Computed values

## GeSi2 (C2221)
r²SCAN+rVV10 results
magnetic moment: 0.00 Bohr magnetons per atom

## Ni2Cs4Te5S (P1)
r²SCAN+rVV10 results
magnetic moment: 0.00 Bohr magnetons per atom

## Hf5Y2La3N10 (C2/m)
DFT-PBEsol results
magnetic moment: 0.00 Bohr magnetons per atom

## K5As4 (I41/a)
r²SCAN+rVV10 results
remark: the magnetic order is undecided
magnetic moment: 0.11 Bohr magnetons per atom

## LaYAl2O6 (Pmn21)
DFT-HSE06 results
magnetic moment: 0.00 Bohr magnetons per atom

## SnSc2MgO6 (R-3)
DFT-r2SCAN results
magnetic moment: 0.00 Bohr magnetons per atom

## MgBaO2 (P3121)
DFT-r2SCAN results
magnetic moment: 0.00 Bohr magnetons per atom

## ErCuO2 (I41/amd)
DFT-HSE06 results
remark: 4f moments left out
magnetic moment: 0.00 Bohr magnetons per atom